According to DFT-HSE06, Cu2Fe4ZrHf3 (P1, no. 1) (remark: doubtful: it includes the strain energy of another functional's geometry) has an energy of mixing ΔE_mix (reference states: Zr2Fe2Cu and Hf2Fe2Cu, both in space group C2/c) of 0.161 meV atom⁻¹.